PBE0-D3(BJ)//ωB97X-D3(BJ) predicts that the reaction IrOF2(g) + e⁻ → IrOF⁺(g) + F(g) + 2e⁻ (remark: not checked against measurements) has a reaction threshold energy from thermochemistry at 0 K of 13.89 eV.
LAK on r2SCAN geometries predicts that an In atom (neighbours O at 2.06, 2.07, 2.08, 2.18 and 2.28 Å; nearest metal Ga at 3.27 Å; 4.31 Å from the defect) at an O vacancy (charge +1; the missing O was bonded to 2 In and 2 Zn; nearest metals Zn at 2.0 Å, In at 2.1 Å, In at 2.4 Å, Zn at 2.8 Å and In at 3.4 Å) in amorphous multicomponent oxide with In, Ga and Zn cations in a mole ratio of 2:1:3 (remark: a learned potential made the glass; it may ionize in a larger cell; this form is never the stable one in HSE06) has a local s spin magnetization inside the PAW sphere of 0.003 electrons, an α minus β p-electron population in the atom's PAW sphere of 0.000 electrons and a d-orbital spin population in the atom's PAW sphere of 0.000 electrons.
B2GP-PLYP-D3(BJ)//ωB97X-D3(BJ) gives the gas-phase dissociative ionization e⁻ + MoCl5(OMe2) → MoCl5 + Me2O⁺ + 2 e⁻ (remark: not checked against measurements) a reaction threshold energy from thermochemistry at 0 K of 10.55 eV.
r2SCAN on HSE06 geometries gives the Al(Si)-Au(Si) complex in Si (silicon) (charge +1, spin 1/2, about Cs symmetry, nucleus: Al with 3 Si at 2.42 to 2.44 Å and 1 Au at 2.56 Å, part of the defect, 3.98 Å from the atom with the most spin) (remark: the isotropic part lacks core polarization) an isotropic hyperfine parameter a for ²⁷Al of -9.87 MHz and a ²⁷Al anisotropic hyperfine constant b (A∥ = a + 2b) of 1.66 MHz.
r²SCAN gives an O atom (bonded to 1 In and 3 Zn; 3.64 Å from the defect) at an O vacancy (charge +2; the missing O was bonded to 2 Ga and 1 Zn; nearest metals Zn at 1.7 Å, Ga at 2.6 Å, Ga at 2.8 Å, Ga at 3.6 Å and Ga at 3.7 Å) in amorphous InGaZnO4 of low density (5.24 g/cm³) (remark: such values missed their lab check; a learned potential made the glass; includes a lasting rearrangement of the glass) a C_Q(¹⁷O) of 1.59 MHz and an EFG tensor asymmetry of 0.56.
transition-state theory on rev-vdW-DF2//r2SCAN+rVV10 predicts that 3-hexyne adsorbed on clean Ru(0001) surface (surface cell area 1.01 nm², p = 10 Pa) (remark: this method missed its lab check on desorption) has a base-10 logarithm of the equilibrium fractional coverage of the intact adsorbate at 250 °C, without reactions of 0.0.
PBE0-D3(BJ)//ωB97X-D3(BJ) gives the gas-phase dissociative ionization e⁻ + CoCp(NH3) → Co(NH3) + Cp⁺ + 2 e⁻ (remark: not checked against measurements; a ground state's spin is unsure) a reaction threshold energy from thermochemistry at 0 K of 11.63 eV.
r2SCAN+rVV10 predicts that polar o-HfO2 co-doped on the cation sublattice with Y (3.12%) and Ta (3.12%) (relaxed lattice parameters and positions (zero stress), one Hf30YTaO64 SQS, no configurational averaging) has an ECN(O) of 3.4 and a mean bond length of oxygen atoms of 2.129 Å.
rev-vdW-DF2 gives one Ru atom replacing one Sc atom 2.6 Å under the Sc-terminated (010) face of ScSi (axes c < a < b) (remark: this method missed its lab check on pure metals; reference state: run without spin, though it may be magnetic) a segregation energy E_seg with respect to the same type of site at a depth of 4.8 Å (negative if this site is favoured) of 0.23 eV.
PBEsol on rescaled r2SCAN geometries predicts that an isolated 1.74 nm thick (111) slab of CoSi2 (cobalt disilicide) (space group Fm-3m) (17 atomic planes thick, silicon outermost on each side, initially 1.53 Å from the silicon plane beneath, conduction along [1-21] at 300 K) (remark: not checked against measurements) has a Sharvin conductance per unit width of 16.9 G₀/nm, a specific ballistic conductance Gb/A of 0.755 ×10¹⁵ S/m², a ballistic conductance per unit area relative to bulk of 0.922 and a conductivity normalised by its bulk value at the same constant τ of 0.778.
r2SCAN+rVV10 predicts that the point defect La(W) in 2H-tungsten disulphide (space group P6_3/mmc) (remark: the spin is unsure) has a number of unpaired electrons in the -2 charge state of 1, a number of unpaired electrons in the -3 charge state of 0.0 and a La site-projected magnetic moment inside the PAW augmentation sphere, defect charge -2 of 0.07 Bohr magnetons.
r2SCAN+rVV10 predicts that a 2-atom Ag cluster on monolayer 1T-HfS2 (lowest flat-lying form) has a minimum intra-cluster Ag-Ag bond length of 2.68 Å, a minimum distance to surface S atoms of 2.54 Å, a qB(cluster) of 0.61 e, a Hirshfeld net spin population N↑ − N↓ of the cluster of 0.7 Bohr magnetons and an E_adh (vs. isolated cluster at its as-adsorbed geometry, positive if bound) of 1.22 eV.
r²SCAN gives a Zn atom (bonded to 4 O at 1.86 to 2.46 Å) in amorphous multicomponent oxide with In, Ga and Zn cations in a mole ratio of 1:3:6 (pristine, quenched model 4) (remark: such values missed their lab check; a learned potential made the glass) a C_Q (e²qQ/h) of ⁶⁷Zn of -38.6 MHz and an EFG tensor asymmetry of 0.70.
rev-vdW-DF2 gives Ru(Me-amd)(CO) adsorbed on Al-terminated RuAl(100) (Me-amd: N,N'-dimethylacetamidinate) a nearest surface Al distance from adsorbate Ru of 2.36 Å, a shortest Ru-Ru bond length at the adsorbate/surface interface of 3.12 Å, a nearest surface Al distance from adsorbate N of 1.96 Å, a nearest surface Al distance from adsorbate C of 2.54 Å, a nearest surface Al distance from adsorbate O of 2.00 Å and a length of the longest Ru-N bond within the adsorbed species of 2.36 Å.
ωB97M-V//ωB97X-D3(BJ) predicts that the gas-phase dissociation LaCl2(NEtMe)⁻ → LaCl2⁻ + NEtMe (remark: not checked against measurements) has a D(0 K) of 3.40 eV.
r2SCAN+rVV10 gives the etch step (*O)2SiF2 + H2O(g) + H2O(g) → (*O)SiF2(OH) + *OH + H2O(g) (H2O breaking the Si-O back bond, with a second H2O as the proton's relay) on α-quartz SiO2(0001) with a geminal silanol density of 9.7 nm⁻² (cell area 1.44 nm²) a zero-point vibrational energy (ZPVE) correction to the barrier height from the adsorbed state of -0.03 eV, a ΔZPE (separated reactants → TS) of 0.16 eV, a ΔE_ZPE (coadsorption of both molecules, before reaction) of 0.19 eV and a zero-point energy correction to the reaction energy from separated reactants to separated products of 0.10 eV.
ωB97X-D3(BJ) predicts that gaseous Pd(PF3)⁻ (doublet, anion of: (trifluorophosphine)palladium) has a zero-point energy of 0.255 eV, an ω_min (harmonic) of 126 cm^-1 and a highest vibrational frequency in the harmonic approximation of 819 cm^-1.
HSE06-D3//r2SCAN+rVV10 gives HF on hydroxylated bixbyite Y2O3(111) with 3.1 bridging OH per nm² (intact molecule, surface coverage 0.52 nm^-2) (remark: not checked against measurements; at best metastable, as a reacted form is lower in r2SCAN+rVV10; a bond of the surface opens) an electronic adsorption energy ΔE_ads, exothermic negative of -0.57 eV.
rev-vdW-DF2//r2SCAN+rVV10 gives the reaction [C5H4N]* + Ru(EtCp)2 → EtCp* + [C5H4N]Ru(EtCp)* (Ru(EtCp)2 = bis(ethylcyclopentadienyl)ruthenium) at a full inhibitor layer of pyridine (bound by pyridine → C5H4N* + ½ H2; 4.5 per nm²), less one molecule per cell, on bare (100) face of TiN (surface cell area 1.78 nm²) (remark: not checked against measurements; a structure isn't fully relaxed; from a constrained structure, not a true saddle; its electronic state is in doubt) an energy barrier with respect to the adsorbed state of 6.17 eV.
LC-ωPBE-D3(BJ)/SMD//B3LYP-D4 gives the aqueous cleavage of the Si-N bond of Si(OH)3-NH2 (a cluster model of silicon nitride) by acid hydrolysis with H3O⁺ (4 further explicit waters, etchant at 1 mol/L, associative path) (remark: this method missed its lab check) a Gibbs free energy of the reactant complex relative to the separated reactants at 25 °C of -14.9 kJ mol⁻¹, a ΔG of TS1 for Si-O bond formation at 25 °C with respect to the separate reactants of 0.0 kJ mol⁻¹, a Gibbs free energy of the first intermediate (adduct) relative to the separated reactants at 25 °C of -22.0 kJ mol⁻¹, a Gibbs free energy change from the separated reactants to the second intermediate, an adduct, at 25 °C of -8.7 kJ mol⁻¹, a ΔG(separated reactants → Si-N cleavage TS3) at 25 °C of 8.3 kJ mol⁻¹ and a G_rel of the product complex (25 °C, reference: infinitely separated reactants) of -74.6 kJ mol⁻¹.
r2SCAN+rVV10 gives Y-doped wurtzite AlN with Y on 33.3% of cation sites ((0001) film, -3% biaxial strain, one Al32Y16N48 SQS, single-domain) (remark: this method missed its lab check) a substrate-clamped piezoelectric constant d33,f in the out-of-plane direction of 4.78 pm/V.
scalar-relativistic MP2 gives an isolated neutral Zn–Hf atom pair (lowest-lying state found, classical elastic scattering, repulsive part of the interaction, vs. relative kinetic energy) (remark: not checked against measurements; less sure, as one determinant describes the pair poorly) a σMT(E = 100 eV) of 4.29 Å².
HSE06 ΔSCF on r2SCAN+rVV10 geometries gives a surface Al atom (bonded to 4 O, and to O of the adsorbate; 1.8 Å below the adsorbate-free surface's top heavy atom) beside reacted CF3COOH (split into C2F3O2 (on Al) and H (on O)) on amorphous Al2O3 with 7.2 OH per nm² (coverage 0.90 per nm²) (remark: its lab check passed, but had no case like this; one small patch, and a learned potential made the glass; the surface is metastable, as it has a lower form; other products may be lower) an Al 2p3/2 chemical shift referenced to the substrate's own Al 2p3/2 line of 0.51 eV.
r2SCAN+rVV10 predicts that a single W adatom on suspended graphene containing a triple vacancy (at the relaxed adatom position) has a Bader charge on the W atom of 1.66 e, a Hirshfeld atomic spin moment, W of 1.23 Bohr magnetons, a N↑ − N↓ of 1 Bohr magnetons and a nearest-neighbor W–C distance of 2.06 Å.